Simulation summary

Cu2Sb-type manganese aluminum germanide [P4/nmm], As_Al defect, on 1 of 8 sublattice sites
functional: HSEsol
N(E) within ~0.4 eV of E_F: 0.337 states/eV per atom
spin polarisation of the electronic states near the Fermi level: -25.85 %
total spin magnetic moment of the cell: 26.28 Bohr magnetons
largest local spin magnetic moment μ_spin: 3.575 Bohr magnetons

HfRu₂FeC [P2/m]
functional: r2SCAN
N(E) within ~0.4 eV of E_F: 0.427 states/eV per atom

In₆AlP₃As₄ [Cm], Sn_As defect (site 4 of 4), on 1 of 12 sublattice sites
functional: MS1
N(E) within ~0.4 eV of E_F: 0.400 states/eV per atom

Mn₄AlGe [Pmc2₁], Mn_Al[0] defect, 24-atom supercell
functional: r2SCAN
N(E) within ~0.4 eV of E_F: 0.655 states/eV per atom
spin polarisation of the electronic states near the Fermi level: -39.27 %
total spin magnetic moment of the cell: 55.74 Bohr magnetons
largest local spin magnetic moment μ_spin: 3.635 Bohr magnetons